- Zn13Na [Fm-3c]: SevenNet-l3i5 (machine-learned potential) formation enthalpy -0.06 eV/atom